First-principles data

monoclinic HfO₂, fluorine-niobium pair (FO–NbHf), charge -1, spin 1/2, on the O site with 3 Hf at a mean 2.08 Å, about C1 symmetry, nucleus: Nb with 6 O at 2.10 to 2.28 Å and 1 F at 2.24 Å, part of the defect and with the most spin
functional: DD-PBE0 on HSE06 geometries
remark: not checked against measurements; this charge is never the stable one; the sign means little, as η is near 1
quadrupole coupling eQVzz/h of ⁹³Nb: 32.5 MHz

monoclinic ZrO₂, niobium at the zirconium position (NbZr), charge 0, spin 1/2, about C1 symmetry, nucleus: Nb with 7 O at 2.00 to 2.27 Å, part of the defect and with the most spin
functional: DFT-HSE06
remark: not checked against measurements
quadrupole coupling eQVzz/h of ⁹³Nb: 126 MHz
field-gradient asymmetry η: 0.48